DFT results

a-InGaZnO₄ (low density, 5.53 g/cc), O atom (neighbours Ga at 1.82 Å (which has 4 O), In at 2.04 Å (5 O), In at 2.26 Å (4 O); 3.21 Å from the defect) at an O vacancy (charge 0; the missing O was bonded to 2 In and 1 Ga; nearest metals In at 1.9 Å, In at 2.0 Å, Ga at 2.9 Å, Zn at 3.9 Å and Zn at 4.0 Å), broadening of 1 eV, energy axis shifted so the ZnO peak matches experiment by r2SCAN with a full core hole (remark: such values missed their lab check; a learned potential made the glass) → O K-edge absorption onset at a cross section of 0.25 Mb 531.35 eV, normalized first moment of the O K-edge XAS spectrum over 528–548 eV 538.54 eV, O K-edge XANES peak energy (peak 1 of 3) 534.6 eV, O K-edge absorption peak energy (2nd of 3 peaks) 536.7 eV, hν at O K-edge XAS peak 3 of 3 544.3 eV
amorphous GaZnO_x (Ga/Zn = 2/1), O atom (neighbours Ga at 1.83 Å (which has 4 O), Ga at 1.91 Å (4 O), Zn at 1.93 Å (4 O)), non-defective cell, melt-quench realization 2, spectrum broadened by 1 eV, photon energies calibrated using the experimental ZnO peak by r2SCAN with half a core hole (remark: such values missed their lab check; a learned potential made the glass) → O K-edge absorption onset at a cross section of 0.25 Mb 532.71 eV, normalized first moment of the O K-edge XAS spectrum over 528–548 eV 539.00 eV, O K-edge XANES peak energy (peak 1 of 2) 535.7 eV, O K-edge absorption peak energy (2nd of 2 peaks) 540.5 eV
amorphous InGaO_x (In/Ga = 1/5), O atom (of a hydroxyl; neighbours Ga at 2.00 Å (which has 5 O), In at 2.22 Å (6 O), In at 2.32 Å (5 O); H at 0.991 Å; 0.99 Å from the defect) at interstitial H (charge +1; as a hydroxyl; nearest metals Ga at 2.5 Å, Ga at 2.6 Å, In at 2.8 Å, Ga at 2.8 Å and In at 2.9 Å), broadening of 1 eV, energy axis shifted so the ZnO peak matches experiment by r2SCAN with half a core hole (remark: such values missed their lab check; a learned potential made the glass) → O K-edge absorption onset at a cross section of 0.25 Mb 533.84 eV, normalized first moment of the O K-edge XAS spectrum over 528–548 eV 540.33 eV, O K-edge XANES peak energy (peak 1 of 2) 535.3 eV, O K-edge absorption peak energy (2nd of 2 peaks) 540.2 eV